DFT results

compound & space group & system & functional & remark & result \\
\hline
amorphous In-Ga oxide (In:Ga = 3:1) & - & O atom (bonded to 4 In; 3.31 Å from the defect) at interstitial H (charge -1; as a hydroxyl; nearest metals Ga at 2.3 Å, Ga at 2.4 Å, In at 2.8 Å, In at 3.0 Å and In at 3.1 Å) & LAK on r2SCAN geometries & such values missed their lab check; a learned potential made the glass; it may ionize in a larger cell; metals trap two of the electrons, and in HSE06 such forms are almost never as stable as charge +1 & ¹⁷O quadrupole coupling constant (C_Q) -2.04 MHz \\
hexagonal boron nitride & - & nearest-neighbor O(N)–O(N) pair, at the measured lattice, charge +1, spin 1/2, about Cs symmetry, nucleus: N with 3 B at 1.44 to 1.46 Å, 1.46 Å from the atom with the most spin & HSE06 & - & ¹⁴N HFC principal value Aii (lowest in magnitude) 7.73 MHz; nitrogen-14 hyperfine interaction tensor eigenvalue with the middle absolute value 7.88 MHz; largest-magnitude principal value of the ¹⁴N hyperfine tensor 13.6 MHz; core-polarization contribution to the ¹⁴N isotropic hyperfine coupling constant -0.95 MHz \\
atomic Cu adsorbed on Al-terminated θ-CuAl2(001) precovered with 5.5 Cu per nm² & - & 1.46 nm² cell & r2SCAN+rVV10//rev-vdW-DF2 & the same calculation in rev-vdW-DF2 missed its lab check on clean surfaces; the surface itself rearranges; an adsorbed state may be short-lived; the layer has a lower arrangement that the search missed & formation energy relative to Cu(s) -0.03 eV; coverage-induced change in adsorption energy from the clean surface (positive if weaker) -0.42 eV \\
Al & Fm-3m & randomly placed Br atoms on Al sites, 5.8 per 100 lattice sites & r2SCAN on PBEsol geometries & the lattice partly rebuilt itself on relaxing; a cell changed shape, which a film might not allow & approximate relative contribution of aluminum to the PDOS at EF 91 %; approximate relative contribution of bromine to the PDOS at EF 9 % \\
Sc,P co-doped antipolar orthorhombic Pbca HfO2 with 6.25% Sc and 6.25% P on the cation sites & - & stress-free, one quasi-random Hf28Sc2P2O64 cell & r2SCAN & not checked against measurements & smallest of the three pseudocubic lattice parameters 5.032 Å; bpc (apc ≤ bpc ≤ cpc) 5.078 Å; max(apc, bpc, cpc) 5.206 Å \\
tantalum nitride (TaN) & P-62m, #189 & Pd(i) diffusion & PBEsol on r2SCAN geometries & not checked against measurements & migration energy along [001] 2.94 eV; upper limit on the migration energy for diffusion in all three dimensions 3.38 eV; true interstitial energy above the ground-state configuration on a host lattice site 1.44 eV; diffusion barrier between interstitial sites, excluding paths that rest on a host atom's site 1.50 eV \\
wurtzite GaN & P63mc & Mn on Ga's site next to a vacancy of N, charge -1, spin 2, about C1 symmetry, nucleus: Ga with 3 N at 1.95 to 1.98 Å, 2.83 Å from the atom with the most spin & r2SCAN on HSE06 geometries & may be spin-contaminated & ⁶⁹Ga quadrupolar coupling constant CQ 18.4 MHz; Voronoi atomic spin population ρ -0.028 electrons \\
hexafluorobutadiene adsorbed on fluorinated rutile TiO2(110), with 5.2 terminal F and 5.2 bridging F per nm² & - & coverage 0.87 per nm², intact & r2SCAN+rVV10 & the gap nearly closes, so it's sensitive to the cell and method; the surface is metastable, as it has a lower form & net QTAIM charge of the adsorbate 0.30 e; vacuum-level change caused by the adsorbate -1.01 eV; adsorbate spin magnetic moment from Hirshfeld partitioning (absolute value) 0.30 μ_B \\
the gas-phase protolysis TaBr4I + HI → TaBr3I2 + HBr & - & - & ωB97M-V//ωB97X-D3(BJ) & this method missed its lab check on transition metals' reaction enthalpies & H(products) − H(reactants) at 298 K 13.2 kJ mol⁻¹; ΔGr at 1 bar and 100 °C 14.0 kJ mol⁻¹; ΔGr at 1 bar and 200 °C 14.4 kJ mol⁻¹; ΔGr at 1 bar and 300 °C 14.7 kJ mol⁻¹; ΔGr at 1 bar and 400 °C 15.1 kJ mol⁻¹ \\
Si_Hf in the TaC(001)/m-HfO2(001)/TaC(001) stack & - & 3.2 Å from the electrode's outer plane at interface 1, in the monoclinic HfO2, at a site bonded to 1 C + 5 O, 7.5×10¹³ per cm² & LAK & one site in one model; the defect moves or rebonds away from this site; includes another atom's leaving its site; includes a wider rearrangement of the stack; its own relaxation would lower it; far spins add noise; not checked against measurements & defect formation energy at the electrode's Fermi energy, with chemical potentials taken from Si and hcp Hf 1.70 eV \\
a-GaZnO (Ga:Zn = 5:1) & - & O atom (neighbours Ga at 1.82 Å (which has 5 O), Zn at 1.89 Å (4 O), Zn at 1.99 Å (3 O); 2.48 Å from the defect) at an O vacancy (charge 0; the missing O was bonded to 2 Ga and 2 Zn; nearest metals Zn at 1.6 Å, Ga at 1.6 Å, Zn at 2.2 Å, Ga at 2.3 Å and Ga at 3.2 Å) & LAK with a full core hole on r2SCAN geometries & such values missed their lab check; a learned potential made the glass & defect-induced shift of the same atom's O K-edge onset -0.46 eV; O K-edge XAS centroid shift vs. the same atom in the defect-free structure -0.68 eV \\
reaction ZrCp2Cl2(g) + 2 SiCl4(g) + 10 H2(g) → ZrSi2(s) + 5 C2H4(g) + 10 HCl(g) & - & - & optB88-vdW//rev-vdW-DF2 & this method missed its lab check, putting depositions too far uphill & reaction energy from total electronic energies 9.66 eV; reaction Gibbs energy at 200 °C with all gaseous species at partial pressures of 1 bar 7.79 eV; reaction Gibbs energy at 300 °C with all gaseous species at partial pressures of 1 bar 7.26 eV; reaction Gibbs energy at 400 °C with all gaseous species at partial pressures of 1 bar 6.76 eV \\